- Fr3VBr6 [R-3c]: r2SCAN+U+rVV10 electric field gradient V_zz at Fr -13.2 ×10²¹ V/m², quadrupole asymmetry parameter for francium 0.52, electric field gradient V_zz at V 7.11 ×10²¹ V/m², quadrupole asymmetry parameter for vanadium 0.00, absolute value of eQV_zz/h at the vanadium nucleus 8.94 MHz, highest zero-field quadrupole resonance frequency of the V nuclei 1.92 MHz
- Nb2Fe5GeB2 [P4/mbm]: DFT (r2SCAN) absolute value of eQV_zz/h at the germanium nucleus 15.5 MHz, highest zero-field quadrupole resonance frequency of the Ge nuclei 2.58 MHz, electric field gradient V_zz at B -0.19 ×10²¹ V/m², quadrupole asymmetry parameter for boron 0.35, absolute value of eQV_zz/h at the boron nucleus 0.182 MHz, highest zero-field quadrupole resonance frequency of the B nuclei 0.093 MHz
- C5H6N2O2S [P-1]: r2SCAN+rVV10 shifted to the HSE06 gap static index of refraction (electronic only) 1.79, optical permittivity ε_opt 3.22, refractive index n (λ = 589 nm) 1.85, long-wavelength refractive-index anisotropy 0.458, Δn at 589 nm 0.529, Abbe no. 20
- Na2InSbSe4 [P2/m]: r2SCAN+rVV10 shifted to the HSE06 gap calculated absorption onset relative to the band gap 0.86 eV, direct absorption onset at α = 10 μm⁻¹ 2.23 eV, α_dir(589 nm) 4.4 per μm, ideal solar cell efficiency for a 0.5 μm thick absorber with direct absorption only 11.1 %
- CaLaPd2Al4 [Amm2]: DFT (r2SCAN) ρλ product along the least favorable axis 22.5 ×10⁻¹⁶ Ω m²
- Ca3PbH2 [Cmcm]: r2SCAN shifted to the HSE06 gap calculated absorption onset relative to the band gap 0.69 eV, direct absorption onset at α = 10 μm⁻¹ 1.47 eV, α_dir(589 nm) 66 per μm, ideal solar cell efficiency for a 0.5 μm thick absorber with direct absorption only 9.1 %
- Sc4CSe2 [Cmmm]: DFT (r2SCAN) atomic volume 21 Å³ per atom
- BiIn2GaS6 [C2/c]: r2SCAN+rVV10 atomic volume 25 Å³ per atom
- Pt5Zn2Ga [Pbam]: DFT (r2SCAN) total DOS at the Fermi energy calculated with SOC 0.39 per eV per atom
- Na4P2Se6 [C2/m]: hybrid DFT (HSE06) calculated VBM–CBM gap 2.8 eV
- Ni2ZnP [Pnma]: DFT (r2SCAN) ρλ product along the least favorable axis 28.7 ×10⁻¹⁶ Ω m²
- RbInSb [C2/m]: r2SCAN+rVV10 effective electron mass along a* 0.13 mₑ, electron effective mass along b 0.13 mₑ, electron effective mass along c 0.29 mₑ
- Y2CuS4 [P21/m]: DFT (r2SCAN) absorption cross section per unit volume of a small sphere in water from 400 to 700 nm 8.7 μm²/μm³, absorption cross section per unit volume of a small sphere in water from 700 to 1350 nm 8.4 μm²/μm³
- CoRuGaAl [F-43m]: DFT (r2SCAN) mean Bader charge on cobalt atoms -0.64 e, mean Bader charge on ruthenium atoms -1.77 e, mean Bader charge on gallium atoms 0.40 e, mean Bader charge on aluminum atoms 2.01 e
- V5CP2 [Pbam]: DFT (r2SCAN) formation enthalpy -0.8 eV per atom
- TiMnCo2Ir2In2 [P-4m2]: DFT (r2SCAN) interband imaginary permittivity ε″ at 3 eV 23, interband imaginary permittivity ε″ at 5 eV 9.0